First-principles data

LiLa2FeO6 (R-3) (-0.75% uniaxial strain along [0001]) was studied in HISS (remark: not the ground state), where its calculated band gap equals 2.96 eV.
MgYNO (Pca21) (on the lattice of MgLaNO) was studied in DSH, where its calculated band gap equals 3.74 eV.
Within GW (G₀W₀@r²SCAN), Si2H2Cl4 (P21/c) (on the lattice of Ge2H2Cl4) is found to have a calculated band gap of 7.38 eV.
Within LDA, Re3Pb (P4mm) is found to have a calculated band gap of 0.00 eV.
Within HSE06, RbLiZnTe2 (I-4m2) (on the lattice of KLiZnTe2) is found to have a calculated band gap of 2.60 eV.
Within evGW0@r²SCAN, MgHg3S4 (C2/m) is found to have a calculated band gap of 1.47 eV.
Al5N2P2As (I-4m2) was studied in HSE06 (remark: doubtful), where its calculated band gap equals 0.35 eV.
Cs2GeCl5Br (I4mm) was studied in DD-RSH-CAM, where its calculated band gap equals 4.80 eV.
Experimentally, unstrained GeSe2 (amorphous) has an optical gap of 2.2 eV (optical absorption). GeSe2 (I-42d) (-1% biaxial strain in the (110) plane) was studied in HSE06, where its calculated band gap equals 2.63 eV.
Au3Sb2 (Ibam) was studied in HSE06, where its calculated band gap equals 0.00 eV.
TiRuAl (Amm2) (+3% uniaxial strain along [001]) was studied in LDA+SOC, where its calculated band gap equals 0.00 eV.
Within PBEsol, PbHfS3 (Pm-3m) is found to have a calculated band gap of 0.60 eV.